Compound; Space group; System; Functional; Lowest zone-center optical phonon frequency (negative if imaginary) [cm-1]
Zn4CuRh; C2/m; -; PET-OMAD-S (machine-learned potential); 107.5
PtHfO4; I4_1md; -; DFT-PBEsol; 86.20
In2Au2Te3S; C2; -; PET-OMAD-S (machine-learned potential); 20.61
MgLi2SnS4; P-42m; -; SOGGA; 95.19
Sc6Zn7; R-3m; -; DFT-PBEsol; 71.53
Ni7PtCoMn3; Pmm2; -; PET-OMat-S (machine-learned potential); 95.08
RuTiAs2O8; Amm2; -; SevenNet-0 (machine-learned potential); -199.1
GaAl6P7; R3m; -; MACE-MPA-0 (machine-learned potential); 50.69
Au3Ni4; C2/m; -; PET-OMat-S (machine-learned potential); 77.03
PtCo2Fe9; P4/mmm; -; DFT-PBEsol; 120.0
Sn3NbS5Se3; Cm; -; SevenNet-0 (machine-learned potential); 34.31
MgCoV2; F-43m; -; BEEF-vdW; 177.2
Ti3Ge; Pm-3n; -; MACE-MPA-0 (machine-learned potential); 157.2
IrNbCa2O6; Fm-3m; -; SevenNet-l3i5 (machine-learned potential); -218.3
Cd2Co2Ir2ZrHf; P-4m2; -; DFT-PBEsol; 60.48
Mg3Cd3S2Te4; P3m1; -; PET-OMat-S (machine-learned potential); 21.12
LiHg2GaTe4; I-4; -; DFT-PBEsol; 25.94
CmPt2; Fd-3m; under 12 GPa pressure; DFT (LDA); 46.44
Al5InAsSb5; P3m1; -; SevenNet-l3i5 (machine-learned potential); 26.04
SnZnPb2Te4; P4/mmm; -; PET-MAD-S 1.6 (machine-learned potential); -100.8
CaBa2B2O6; R-3m; -; WC; 46.72
Pu2O2Te; P-3m1; -; DFT-PBEsol; 81.11
Sn3Ba4O10; I4/mmm; -; SevenNet-0 (machine-learned potential); 52.71
Rb2ZnCl2Br2; I4/mmm; -; optPBE-vdW; 26.17